When In substituting for Al (site 5 of 6) in Al2AsP in P3m1 (1 in 18) is calculated with PBE+D3(BJ) (remark: doubtful: it includes the strain energy of another functional's geometry), the substitution energy is 0.74 eV.

When Ge substituting for Al in InGaAlAs3 in Pmm2 (1 in 4) is calculated with r²SCAN (remark: doubtful: it includes the strain energy of another functional's geometry), the substitution energy is 1.93 eV.

When a Ga-on-Sn substitution (site 2 of 6) in Sn6C5Ge in P3m1 (1 out of 18) is calculated with PET-OMat-S (machine-learned potential), the substitution energy is -1.22 eV.

We ran r²SCAN+D3(BJ) on a Bi-on-Te substitution in CdI2-type ZrTe2 (1 out of 18) and found that its substitution energy is 1.69 eV.

We ran MACE-MPA-0 (machine-learned potential) on a N-on-S substitution in defect chalcopyrite Ga2ZnS4 (1 out of 20) and found that its substitution energy is 2.39 eV.

When a Hf-on-Ta substitution in ordered Ta0.5Nb0.5N in Imm2 (1 out of 9) is calculated with SevenNet-l3i5 (machine-learned potential), the substitution energy is -0.81 eV.

We ran r²SCAN on Ga substituting for Al (site 2 of 5) in WCrAl10 in P312 (1 in 30) and found that its substitution energy is 0.49 eV.

We ran r²SCAN on a Hg-on-Al substitution in Al2Ru in Fddd (1 out of 16) and found that its substitution energy is 2.96 eV.